DFT results

formula; system; functional; height of Sn above the clean surface's top atoms [Å]; displacement of Sn from the lattice site [Å]; distance from Sn to the nearest Si [Å]; distance from Sn to the nearest Zr [Å]; Bader charge of Sn [e]; largest displacement of a host atom [Å]
Sn_Si defect in the topmost plane of the Si-terminated (021) surface of ZrSi2; axes c < a < b; rev-vdW-DF2; 0.46; 0.47; 2.70; 3.07; -0.37; 0.11